Simulation summary

With r2SCAN, we obtain for the (1 1 1) zinc telluride surface [#216] (stepped cleavage, slab 21.2 Å thick, in-plane lattice vectors of 8.65 and 8.65 Å at 60° to each other, zinc atom 0.71 Å deeper than the top atom of one face) (remark: may depend on the slab's thickness) a Bader charge of 0.52 e and a shortest Zn-Te distance of 2.614 Å.
Calculations on the (101̄1) aluminum oxide surface [#167] (corundum-type structure, 15.7 Å slab, with a stepped cut in a cell of 5.13 × 8.46 Å at 95°, for the O atom 1.04 Å below the outermost atom) with r2SCAN yield a Bader charge of -1.62 e and a shortest O-Al distance of 1.679 Å.
Calculations on the (111) surface of AlN [F-43m] (20.2 Å slab, with a stepped cut in a cell of 6.18 × 6.18 Å at 60°, on one of the slab's two faces, for the Al atom 0.63 Å below the outermost atom) with r2SCAN (remark: may depend on the slab's thickness) yield a Bader charge of 2.41 e and a shortest Al-N distance of 1.781 Å.